DFT results

r²SCAN predicts that AcPd3Au2 in #191 has a density of states at the Fermi level of 0.36 per eV per atom.

r2SCAN+U predicts that PaPu6O12 in R-3 has a density of states at the Fermi level of 0.63 per eV per atom.